Simulation summary

ruthenium indium oxide (RuInO4) in P2/c was studied in HSE06 (remark: not the ground state), where its formation energy per atom equals -1.2 eV per atom.
A P atom occupying a Se lattice site (site 3 of 7) in ordered GaTe0.125Se0.875 in P1 (1 in every 14 substituted) was studied in mTASK (remark: doubtful: the moment doesn't fit the electron count, so bands are partly filled on this k-mesh), where its net magnetic moment of the simulation cell (spin only) equals 0.556 Bohr magnetons and its maximum site-projected spin moment equals 0.086 Bohr magnetons.
Within PBEsol, As substituting for Sn in IrSn2 in Fm-3m (1 in 16) is found to have a substitution energy E_sub of 0.3 eV.
SnGe3Te4 in Pm was studied in r2SCAN+rVV10, where its computed width of the largest electronic gap close to E_F equals 0.408 eV and its computed E_gap (HOMO-LUMO) equals 0.408 eV.